{"compound": "palladium (Pd)", "method": "PBE", "remark": "doubtful: the average over energy may be far from the value at the Fermi level itself, and can even change the other way", "density of states within about 0.4 eV of the Fermi level [states/eV per atom]": 1.569}
{"compound": "delafossite copper gallium oxide", "system": "(11-20) slab, 5.9 Å thick film", "method": "CHGNet 0.3.0 (machine-learned potential)", "surface energy [J/m2]": 0.57}
{"compound": "wurtzite AlAs", "space_group": "P63mc", "system": "(11-20) surface, 12.0 Å film", "method": "PBEsol", "electron affinity [eV]": 3.93, "experiment": "AlAs (F-43m): electron affinity = 3.5 eV (300 K)"}
{"compound": "Ni2GeSi", "space_group": "Pmc21", "system": "(010) surface, 11.2 Å film", "method": "BLYP", "density of states within about 0.2 eV of the Fermi level [states/eV per atom]": 0.487}
{"compound": "HfTiSiGeTe8", "system": "sheet", "method": "PBE", "mean distance to the nearest neighbour [Å]": 2.715, "height between the outermost atoms [Å]": 7.267, "lattice constant a [Å]": 3.955, "lattice constant b [Å]": 10.91, "mean distance from Ge to its 4 nearest neighbours [Å]": 2.735, "mean distance from Si to its 4 nearest neighbours [Å]": 2.659}
{"compound": "Sb2SSeTe", "space_group": "P-1", "system": "Br_S, 1/6 substitution", "method": "PW91", "remark": "doubtful: it includes the strain energy of another functional's geometry", "substitution energy [eV]": -0.07}
{"compound": "Li4Cd2SnGeS8", "space_group": "Pm", "method": "r2SCAN", "hole mass (harmonic mean over directions) [m_e]": 0.816}
{"compound": "Th3Al2", "space_group": "P4/mbm", "system": "N_i^×, 30-atom supercell", "method": "r2SCAN+SOC", "density of states within about 0.4 eV of the Fermi level [states/eV per atom]": 0.926}